Crystal  System  Functional  Remark  O K-edge XAS peak cross-section (1st of 3 peaks) [Mb]  Peak absorption cross section at the oxygen K edge (2nd peak out of 3) [Mb]  Peak absorption cross section σ_peak at the oxygen K edge (3rd peak out of 3) [Mb]
In-Ga-Zn oxide (amorphous, 2:1:2 metal atomic ratio)  O atom (of a hydroxyl; neighbours In at 2.16 Å (which has 6 O), In at 2.31 Å (6 O); H at 0.969 Å; 0.97 Å from the defect) at interstitial H (charge +1; as a hydroxyl; nearest metals In at 2.6 Å, In at 2.7 Å, Zn at 2.7 Å, Zn at 2.8 Å and Zn at 3.0 Å), smeared by 1 eV, energy axis anchored to the peak position measured for ZnO  LAK with a full core hole on r²SCAN geometries  not checked against measurements; a learned potential made the glass  1.45  0.77  0.61